First-principles data

| Formula | Space group | System | Method | Remark | Result |
|---|---|---|---|---|---|
| the aqueous cleavage of the Si-O bond of Si(OH)2-O in the ring Si(OH)2O(SiH2O)4 (a cluster model of SiO2) by F⁻ | - | 3 further explicit waters, etchant at 1 mol/L, associative path | B3LYP-D4/C-PCM | this method missed its lab check | Gibbs energy rise at 25 °C (between the two points that set ωB97M-V's barrier) 65.3 kJ/mol |
| 1T-HfS₂ | - | Sn substitutional on Hf | HSE06 | - | transition level above valence band (0/-1) 1.58 eV; transition level below conduction band (0/-1) 0.26 eV |
| CH3 adsorbed on Ru/Si-terminated CsCl-type RuSi(110) | - | - | detailed balance with unit sticking on RPBE//rev-vdW-DF2 | the same calculation in rev-vdW-DF2 missed its lab check on binding energies | log10 of the desorption rate constant in s⁻¹ (200 °C) 2.7; log10 of the desorption rate constant in s⁻¹ (300 °C) 4.9; log10 of the desorption rate constant in s⁻¹ (400 °C) 6.4 |
| a-TiO₂ (4.1 OH/nm²) | - | reaction O-H* + Mo(cht)(CO)3 → O-Mo(CO)3(cht·H)* (Mo(cht)(CO)3 = tricarbonyl(cycloheptatriene)molybdenum), cell footprint 1.46 nm², gas pressure set to 10 Pa | transition-state theory on r2SCAN+rVV10 | this method missed its lab check on sticking probabilities; one patch of a glass that a learned potential made | Arrhenius activation energy of the reaction from the adsorbed state (250 °C) 0.61 eV; log10 of the prefactor of the reaction from the adsorbed state in s⁻¹ (250 °C) 11.8; log10 of the rate constant of the reaction from the adsorbed state in s⁻¹ (250 °C) 5.9; log10 of the reverse rate constant in s⁻¹ (250 °C) 7.9; log10 of the forward rate per site in s⁻¹, ignoring the reverse reaction (250 °C) 1.2 |
| amorphous indium gallium zinc oxide with an atomic ratio of In:Ga:Zn = 2:2:1 | - | O atom (bonded to 1 In, 1 Ga and 1 Zn at 1.79 to 2.05 Å), melt-quench model no. 2, without defects | r2SCAN with semicore states | such values missed their lab check; a learned potential made the glass | quadrupole coupling C_Q of ¹⁷O 5.47 MHz |
| alpha-cristobalite SiO₂(101) with 4.9 surface hydroxyls per nm² present as single silanols | - | reaction O-H* + MoO2Cl2 → O-MoO2Cl* + HCl at a full inhibitor layer of (dimethylamino)trimethylsilane (bound by SiMe3(NMe2) + H* → SiC3H9* + C2H7N; 2.5 per nm²), cell footprint 1.63 nm², gas pressure set to 10 Pa | transition-state theory on optB88-vdW//r2SCAN+rVV10 | not checked against measurements; with estimated vibrations | log10 of the net rate per site in s⁻¹, ignoring competing reactions (250 °C) -7.1; log10 of the net rate per site in s⁻¹, ignoring competing reactions (400 °C) -6.0; log10 of the net rate per site in s⁻¹, ignoring competing reactions (550 °C) -5.2 |
| gaseous GeMe3(StBu) | - | name: (tert-butanethiolato)trimethylgermane | ωB97M-V//ωB97X-D3(BJ) | - | change in the cation's energy on relaxing from the neutral's geometry -0.27 eV |
| gaseous 4-NCC6H4NH2 | - | name: 4-aminobenzonitrile | B2GP-PLYP-D3(BJ)//ωB97X-D3(BJ) | not checked against measurements; more diffuse functions might bind the anion more; the ion is at best metastable | anion vertical detachment energy 0.03 eV |
| molybdenum–iodine neutral-atom pair in isolation | - | most stable electronic state found within the spin-unrestricted approach | scalar-relativistic r2SCAN | - | expectation value of S² (0.8 Å apart) 0.76; expectation value of S² (0.9 Å apart) 3.76; expectation value of S² (1 Å apart) 3.76; expectation value of S² (1.1 Å apart) 3.76; expectation value of S² (1.2 Å apart) 3.76; expectation value of S² (1.3 Å apart) 0.76 |
| process HF + SiH₂(OH)(OSiH₃) → SiH₂F(OH) + SiH₃(OH) in the aqueous phase | - | un-ionized molecules at 1 M in pure water, without explicit solvation | r2SCAN-D4/SMD//B3LYP-D4 | checked against only a few measurements; the continuum hydrates HF too weakly | Gibbs energy of reaction at 25 °C -30.8 kJ/mol |
| clean Ru(0001) | - | reaction Et* + H* → C2H6 (ligand's removal by adsorbed hydrogen; following C2H6 → Et* + H*), 1.01 nm² surface cell | rev-vdW-DF2//r2SCAN+rVV10 | not checked against measurements | activation barrier 0.87 eV; reverse barrier (from the adsorbed products) 0.60 eV |
| C in place of one Si atom 2.7 Å below the Si-terminated IrSi(011) surface | - | axes b < a < c, C relaxes off the site | rev-vdW-DF2 | - | height of C above the clean surface's top atoms -2.54 Å; displacement of C from the lattice site 0.89 Å; distance from C to the nearest Ir 1.99 Å; Bader charge of C -0.41 e; largest displacement of a host atom 1.01 Å |
| Pt_Mo defect 3.1 Å beneath the Si-terminated surface of tetragonal MoSi₂(112) | - | - | RPBE on rescaled rev-vdW-DF2 geometries | the same calculation in rev-vdW-DF2 missed its lab check on pure metals | substitution energy (Pt taken from solid Pt, Mo returned to solid Mo) 0.92 eV; segregation energy (from the like site 5.0 Å deep, negative if this site is favored) -0.40 eV |
| Cl⁻-mediated splitting of Sn(OH)₃-OSn(OH)₃ (SnO₂ model cluster) at its Sn–O bond under aqueous conditions | - | 3 extra explicit H2O, [etchant] = 1 M, incoming ligand coordinates to the metal first | LC-ωPBE-D3(BJ)/SMD//B3LYP-D4 | this method missed its lab check; the change with temperature is unreliable; the metal has fewer neighbors than in many solids, so may react far more easily than its film; the metal may hold too few waters; ωB97M-V's barriers on metals are below measured ones; forms with a further bridge, which can be much lower, were left out | log10 of the Eyring rate per bond in s⁻¹ (80 °C, 1 mol/L of etchant) 5.9 |
| 2H-MoS₂ | #194 | Sn substitutional on S, Δμi = 0 for all elements, relative to the elemental phases | r2SCAN+rVV10 with HSE06 band edges | not converged with the cell's size; not checked against measurements | formation energy with Fermi level in mid gap 3.12 eV; most stable charge with Fermi level in mid gap -1 e |
| aqueous reaction HF + [BF2(OH)(OSiH3)]⁻ → [BF3(OH)]⁻ + SiH3(OH) | - | un-ionized molecules at 1 M in pure water, without explicit solvation | r2SCAN-D4/SMD//B3LYP-D4 | ωB97M-V favors borates' fluorination far too much, to judge by measurements; the continuum hydrates HF too weakly; continuum solvation is poor at so high a charge | Gibbs energy of reaction at 25 °C -47.3 kJ/mol |
| gas-phase dissociative electron attachment e⁻ + GeMe(NH2) → GeMe⁻ + NH2 | - | - | B2GP-PLYP-D3(BJ)//ωB97X-D3(BJ) | not checked against measurements | thermochemical threshold energy at 0 K 3.03 eV |
| the reaction SiBr2N(CH3)2* → N(CH3)2* + SiBr2* on Si-terminated TiSi(210) (axes b < c < a) | - | - | harmonic transition-state theory on r2SCAN+rVV10//rev-vdW-DF2 | the same calculation in rev-vdW-DF2 missed its lab check on barriers | log10 of the forward rate constant in s⁻¹ (200 °C) 2.9; log10 of the forward rate constant in s⁻¹ (300 °C) 4.5; log10 of the forward rate constant in s⁻¹ (400 °C) 5.7; log10 of the backward rate constant in s⁻¹ (300 °C, per site at unit coverages) 8.0 |
| amorphous SiCN:H dielectric whose H atomic fraction is 21% (represented by Si₄₆N₃₂C₂₆H₂₈) | - | reaction Si-N + HF → Si-F + H-N of one molecule with one Si-N bond, one representative bond, length 1.79 Å, reacting Si center with 3 N and 1 C neighbors, departing N with 3 Si at 116° and 120° relative to the bond | transition-state theory on r2SCAN+rVV10 | not checked against measurements; the glass is a bond-switching model; the attacked bond doesn't fully break; a higher saddle may lie on the way; no tunnelling or back reaction | log10 of the prefactor in s⁻¹ (including the zero-point term, 25 °C) 12.2; log10 of the prefactor in s⁻¹ (including the zero-point term, 400 °C) 12.3; log10 of the prefactor in s⁻¹ (including the zero-point term, 900 °C) 12.3 |
| Rh_5 cluster on 1L-WS₂ | - | adsorbed without reacting with the surface | rev-vdW-DF2 | the same calculation in r2SCAN+rVV10 missed its lab check; the flat form isn't level | energy of the heaped or upright form less the flat-lying form -0.64 eV |
| amorphous In-Ga-Zn oxide (In:Ga:Zn = 3:2:1) | - | O atom (bonded to 3 In and 1 Ga; 3.94 Å from the defect) at interstitial H (charge +1; as a hydroxyl; nearest metals Ga at 2.4 Å, In at 2.6 Å, Zn at 2.6 Å, Ga at 2.8 Å and In at 3.1 Å) | HSE06 on r2SCAN geometries | such values missed their lab check; a learned potential made the glass | quadrupole coupling C_Q of ¹⁷O 2.59 MHz |
| melt-quenched amorphous InGaZnO₄ (quench rate 270 K/ps) | - | O atom (bonded to 2 In and 2 Ga at 1.92 to 2.18 Å), melt-quench model no. 4, without defects | r2SCAN | such values missed their lab check; a learned potential made the glass | quadrupole coupling C_Q of ¹⁷O 1.28 MHz; field-gradient asymmetry η 0.85 |
| gas-phase reaction GeF4(SMe2) → GeF4 + Me2S | - | - | ωB97M-V//PBE0-D3(BJ) | not checked against measurements | bond dissociation enthalpy at 298 K 43.9 kJ/mol; Gibbs energy of reaction at 298 K and 1 bar 0.0 kJ/mol; Gibbs energy of reaction at 500 K and 1 bar -31 kJ/mol; Gibbs energy of reaction at 700 K and 1 bar -61 kJ/mol |
| zinc blende Zn0.67Mg0.33O with uncompensated vacancies on 2.08% of the O sites | - | 0 GPa, Zn₃₂Mg₁₆O₄₇ quasirandom supercell, single configuration | HSE06 on r2SCAN+rVV10 geometries | not checked against measurements | highest filled level relative to the wurtzite phase's (aligned at the anions) -0.12 eV; lowest empty level relative to the wurtzite phase's (aligned at the anions) -0.14 eV |